Computed values

pristine monoclinic HfO$_2$($\bar{1}$11), Cl atom (bonded to Si, and to Hf of the surface; Cl-Si 2.15 Å, Cl-surface Hf 2.83 Å) of intact adsorbed Si2Cl6, adsorption density 0.76 nm⁻² by PBEsol ΔSCF on r2SCAN+rVV10 geometries (remark: not checked against measurements; at best metastable, as a reacted form is lower) => core-level Cl 2p3/2 binding-energy shift (relative to Cl bonded to Si in gaseous Si2Cl6) -1.38 eV